Calculated properties

We ran DFT-HSE06 on CaPd4Sn2 in I4/mcm and found that its calculated E_gap is 0.0 eV.

We ran DFT-HSE06 on SnGe2Se6 in C2/c and found that its calculated E_gap is 2.1 eV.